SrPtBi (space group #62); r2SCAN+rVV10; formation enthalpy -0.9 eV/atom
YBiTe$_{8}$ (space group #99); rev-vdW-DF2; formation enthalpy -0.4 eV/atom
ZrRuSn (space group #189); r2SCAN; formation enthalpy -0.6 eV/atom
BaSrCd$_{2}$S$_{4}$ (space group #26); r2SCAN; formation enthalpy -1.6 eV/atom
SrCaHg (space group Pnma); HSE06; formation enthalpy -0.4 eV/atom
Rh$_{2}$Te$_{3}$ (space group #182); r2SCAN; formation enthalpy -0.3 eV/atom
Nb$_{2}$TcAl (space group #225); PBEsol; formation enthalpy -0.1 eV/atom
NaSi$_{2}$P$_{5}$ (space group #8); r2SCAN+rVV10; formation enthalpy -0.2 eV/atom
Mg$_{3}$Ga$_{4}$S$_{9}$ (space group #164); r2SCAN+rVV10; formation enthalpy -1.2 eV/atom
2H-PbI2 (space group P-3m1); rev-vdW-DF2; formation enthalpy -0.6 eV/atom; vs experimental value: formation enthalpy -175.48 kJ/mol (298 K)
BaPb$_{2}$F$_{6}$ (space group #139); r2SCAN+rVV10; formation enthalpy -3.1 eV/atom
Li$_{2}$CuTaO$_{4}$ (space group #13); r2SCAN; formation enthalpy -2.2 eV/atom
Al2CF2 (space group P-3m1); r2SCAN+D4; formation enthalpy -1.9 eV/atom
PbBi2S4 (space group R-3m); r2SCAN+rVV10; formation enthalpy -0.5 eV/atom
AuAlS$_{2}$ (space group #122); vdW-DF-cx; formation enthalpy -0.6 eV/atom
ZrIn$_{3}$ (space group #139); r2SCAN; formation enthalpy -0.3 eV/atom